{"compound": "orthorhombic Ga3 Ni1 Pt4 Y2", "space_group": "C222", "system": "silicon replacing gallium (8-fold site), 1-in-9 replacement", "method": "HSE06", "density of states within about 0.4 eV of the Fermi energy [states/eV per atom]": 0.400}
{"compound": "monoclinic Ba1 Bi1 Cu1 Se3 (010)", "space_group": "P2_1/m", "system": "10.4 Å thick layer", "method": "HSEsol", "ionization potential [eV]": 4.76}
{"compound": "monoclinic F5 Lu1 Sr1", "space_group": "C2/c", "method": "r²SCAN", "unit-cell parameter a [angstrom]": 4.259, "b [angstrom]": 15.52, "cell parameter along the c axis [angstrom]": 5.622, "ρ_calc [g/cm³]": 6.401, "mean NN distance [angstrom]": 2.266, "β (conventional cell) [degrees]": 93.11}
{"compound": "orthorhombic Co1 Ir2 Mo1", "space_group": "Ama2", "method": "r²SCAN", "unit-cell parameter a [angstrom]": 4.300, "b [angstrom]": 9.349, "cell parameter along the c axis [angstrom]": 5.363, "ρ_calc [g/cm³]": 16.61, "mean NN distance [angstrom]": 2.608, "mean bond length at the Mo site for 12-fold coordination [angstrom]": 2.676}
{"compound": "tetragonal Ce1 Ge2 Rh2", "space_group": "I4/mmm", "observed": "ordered moment = 2.15 μB (for Ce)", "method": "HSE06", "remark": "doubtful", "spin polarization near the Fermi level [%]": -1.73, "maximum site-projected spin moment [Bohr magnetons]": 0.954}
{"compound": "tetragonal Pt1 S4 Y5", "space_group": "I4/mmm", "method": "SevenNet-l3i5 (machine-learned potential)", "V/N [Å³ per atom]": 22.0}
{"compound": "rhombohedral Ag1 Al4 Co2 Ir1 (11-20)", "space_group": "R-3m", "system": "10.4 Å thick layer", "method": "r²SCAN", "mean NN distance [angstrom]": 2.483, "slab thickness between the outermost nuclei [angstrom]": 8.800, "separation of the closest pair of atoms [angstrom]": 2.378}
{"compound": "hexagonal Ca1 In2 Pt4 Y1 (11-20)", "space_group": "P-6m2", "system": "9.1 Å thick layer", "method": "r²SCAN", "mean NN distance [angstrom]": 2.762, "slab thickness between the outermost nuclei [angstrom]": 7.060, "separation of the closest pair of atoms [angstrom]": 2.698}
{"compound": "Ti2V2W3", "space_group": "R-3m", "method": "PET-OMat-S (machine-learned potential)", "C44 [GPa]": 45.81, "Poisson's ratio (Hill)": 0.397, "longitudinal sound velocity vl (polycrystalline) [km s⁻¹]": 4.688, "transverse acoustic velocity vT in polycrystalline form [km s⁻¹]": 1.939, "θD from the mean sound velocity [K]": 262.3}
{"compound": "monoclinic O1 Sc6 Zr2 (100)", "space_group": "C2/m", "system": "17.4 Å thick layer", "method": "PBEsol", "specific surface energy [J/m²]": 1.48}
{"compound": "cubic Ba1 Ge1 Mg1 (110)", "space_group": "P2_13", "system": "15.3 Å thick layer", "method": "r²SCAN+D3(BJ)-ATM", "ionization potential [eV]": 2.46}
{"compound": "tetragonal Pd1 Ta2 (001)", "space_group": "P4/nmm", "system": "9.3 Å thick layer", "method": "rVV10", "computed bandgap [eV]": 0.00}
{"compound": "orthorhombic ordered Mg0.25Zn0.25Hg0.5Se0.25Te0.75", "space_group": "Pmm2", "method": "HSEsol", "electron effective mass [m_0]": 0.08}
{"compound": "trigonal Nb1 S6 Sn2", "space_group": "P-31m", "system": "sheet, 3-layer", "method": "r²SCAN", "density of states within about 0.2 eV of the Fermi energy [states/eV per atom]": 0.211}
{"compound": "Ga1 Ni1 Ta1", "system": "(110) film, ca. 12 Å thick, outermost gallium exchanged for aluminum", "method": "HSE06", "work function Φ [eV]": 4.40}
{"compound": "SrNi4In2", "space_group": "I4/mcm", "system": "Al substituting for In, 1 in 8", "method": "r²SCAN", "density of states within about 0.4 eV of the Fermi energy [states/eV per atom]": 0.795}
{"compound": "NbWTi4Si2C8", "space_group": "Pm", "method": "PBEsol", "formation energy from the elements [eV/atom]": 0.00}
{"compound": "tetragonal Ag1 Se2 Y1 (100)", "space_group": "P-42_1m", "system": "9.9 Å thick layer", "method": "r²SCAN", "conduction band minimum below the vacuum level [eV]": 4.37}
{"compound": "monoclinic Ac1 As1 Li3 P1", "space_group": "C2/m", "method": "HISS", "remark": "doubtful", "electron effective mass [m_0]": 0.34}
{"compound": "monoclinic C2 Si1 Zr1", "space_group": "Cm", "method": "optPBE-vdW", "density of states within about 0.4 eV of the Fermi energy [states/eV per atom]": 0.099}
{"compound": "hexagonal Al1 C2 P1 V4", "space_group": "P-6m2", "system": "nitrogen replacing carbon, 1-in-8 replacement", "method": "PBEsol+DMFT", "largest long-lived d-shell local moment in the paramagnetic state [Bohr magnetons]": 0.169, "maximum equal-time d-shell moment [Bohr magnetons]": 1.805}
{"compound": "BaSiO3", "space_group": "P212121", "method": "HSE06", "computed largest gap near EF [eV]": 6.347, "computed electronic gap between occupied and empty levels [eV]": 6.347}
{"compound": "CsCl-type ScCo", "system": "tungsten replacing scandium, 1-in-16 replacement", "method": "r²SCAN", "remark": "doubtful", "substitution energy [eV]": 0.51}
{"compound": "fergusonite LaNbO4", "space_group": "C2/c", "system": "Y substituting for La, 1 in 4", "method": "r²SCAN", "substitution energy [eV]": -0.01}
{"compound": "monoclinic Al1 Ga1 S3", "space_group": "Cc", "method": "DD-RSH-CAM", "computed bandgap [eV]": 4.71}
{"compound": "orthorhombic As4 Ba4 Bi1 Pd8 Sb3", "space_group": "Amm2", "method": "PET-OMat-S (machine-learned potential)", "formation energy from the elements [eV/atom]": -0.75}
{"compound": "trigonal ordered Sr0.5Ca0.5Pt4B", "space_group": "P-31m", "system": "neutral platinum vacancy (13-fold site), 36-atom supercell, referenced to the pure elements", "method": "r²SCAN+D3(BJ)", "defect formation energy [eV]": 1.97}
{"compound": "monoclinic Ba1 Cu2 In1 S3 Se1", "space_group": "Cm", "method": "r²SCAN", "V/N [Å³ per atom]": 23.1}
{"compound": "tetragonal Cr1 Hf1 N1", "space_group": "P4/nmm", "method": "SevenNet-0 (machine-learned potential)", "V/N [Å³ per atom]": 11.8}
{"compound": "monoclinic niobium diphosphide (010)", "space_group": "C2/m", "system": "4.9 Å thick layer", "method": "PBEsol", "specific surface energy [J/m²]": 2.08}
{"compound": "kurgantaite (SrCaH2B5O10Cl)", "method": "r²SCAN", "unit-cell parameter a [angstrom]": 6.394, "b [angstrom]": 6.462, "cell parameter along the c axis [angstrom]": 6.601}
{"compound": "trigonal Mo4 Nb2 W3 (11-20)", "space_group": "P-3m1", "system": "8.9 Å thick layer", "method": "HSEsol", "density of states within about 0.2 eV of the Fermi energy [states/eV per atom]": 0.530}